Calculated properties

formula & symmetry & theory & remark & result \\
\hline
monoclinic Zr$_7$Na$_2$N$_{10}$(51$\bar{1}$) & C2/m, no. 12 & DFT (r2SCAN) & - & surface formation energy 1.17 J/m^2 \\
orthorhombic Sm$_2$LaBa$_3$Li$_3$O$_9$(110) & C222$_1$, no. 20 & band alignment in G0W0 (on r2SCAN's bands) & 4f levels left out & IP (G0W0, most stable surface) 5.07 eV; G0W0 electron affinity 0.05 eV \\